Computed values

tetragonal Co2CaSi2 (I4/mmm) | HSE06 (remark: not checked against measurements; this method has a lower state, which isn't used) | ρλ along the a axis at constant λ 19.7 ×10⁻¹⁶ Ω m² | ρ₀λ product along c (constant mean free path approximation) 12.4 ×10⁻¹⁶ Ω m² | directionally averaged resistivity–mean free path product, constant-λ approximation 16.5 ×10⁻¹⁶ Ω m²